| Compound | Space group | Method | Free-carrier plasma energy without interband screening [eV] | Minimum unscreened plasma energy over polarizations [eV] | Energy of the lowest plasmon mode [eV] | Solar-weighted absorptance of an optically thick sample [%] | Visible transmittance T<sub>vis</sub> at a film thickness of 10 nm [%] | Spectral extent of optical hyperbolicity [eV] |
|---|---|---|---|---|---|---|---|---|
| TaRuRhGa | I-4m2 | r²SCAN | 4.61 | 1.59 | 19.92 | 46 | 18 | 1.06 |